Calculated properties

| crystal | symmetry | method | remark | result |
|---|---|---|---|---|
| KGeF3 | P2_1/m | MGGAC | doubtful | harmonic mean of the directional hole effective masses 3.250 m_e |
| ZnSiN2 (zinc silicon nitride) | I-42d | DFT (PBEsol) | - | harmonic mean of the directional hole effective masses 1.180 m_e; shear modulus (VRH average) 120.2 GPa; Young's modulus (Voigt–Reuss–Hill average) 303.3 GPa; c11 315.4 GPa; c12 150.3 GPa |
| ordered Ba0.8Ca0.2S | I4/mmm | rVV10 | - | harmonic mean of the directional hole effective masses 0.620 m_e |
| LiNa2I3Br6 | C2/m | HSE06 hybrid DFT | - | harmonic mean of the directional hole effective masses 1.443 m_e; highest phonon frequency at q = 0 for the cell used in the calculation 207.4 cm^-1 |
| Ba2La2Ag2SeS5 | Cm | MS1 | doubtful | harmonic mean of the directional hole effective masses 0.638 m_e |
| strontium calcium silicide (SrCaSi) | F-43m | OFR2 | - | harmonic mean of the directional hole effective masses 0.598 m_e |
| AgAsF4 | P4/mmm | TASK | doubtful | harmonic mean of the directional hole effective masses 7.472 m_e |
| YInV2O8 | I-4 | r2SCAN+D3(BJ)-ATM | - | harmonic mean of the directional hole effective masses 2.354 m_e |
| sodium palladium oxide (Na2PdO3) | C2/m | r2SCAN+D3(BJ)-ATM | doubtful | harmonic mean of the directional hole effective masses 2.059 m_e |
| LuCuOS | Cmme | r2SCAN+D3(BJ) | - | harmonic mean of the directional hole effective masses 0.479 m_e |
| ordered Cs0.75K0.25LiO | P1 | DFT (PBEsol) | - | harmonic mean of the directional hole effective masses 4.364 m_e; shear modulus (VRH average) 4.17 GPa; Young's modulus (Voigt–Reuss–Hill average) 11.51 GPa; Poisson's ratio (Voigt–Reuss–Hill average) 0.379; longitudinal sound velocity vl (polycrystalline) 2.680 km s⁻¹ |
| YTeF | Cmcm | HISS | - | harmonic mean of the directional hole effective masses 0.426 m_e; shear modulus (VRH average) 24.46 GPa; Young's modulus (Voigt–Reuss–Hill average) 62.92 GPa; highest phonon frequency at q = 0 for the cell used in the calculation 436.6 cm^-1; Poisson's ratio (Voigt–Reuss–Hill average) 0.286; longitudinal sound velocity vl (polycrystalline) 3.943 km s⁻¹ |
| TlHBr | Immm | WC | - | harmonic mean of the directional hole effective masses 0.543 m_e |
| lithium aluminum gallium oxide (Li3AlGa2O6) | C2/m | DFT (PBEsol) | - | harmonic mean of the directional hole effective masses 1.607 m_e; shear modulus (VRH average) 87.78 GPa; Young's modulus (Voigt–Reuss–Hill average) 217.1 GPa; Poisson's ratio (Voigt–Reuss–Hill average) 0.237; longitudinal sound velocity vl (polycrystalline) 7.464 km s⁻¹ |
| ordered Sn0.5Ge0.5S2 | P-42c | WC | - | harmonic mean of the directional hole effective masses 7.299 m_e |
| ordered MoSe1.25Te0.75 | P3m1 | r2SCAN+rVV10+SOC | doubtful | harmonic mean of the directional hole effective masses 1.282 m_e |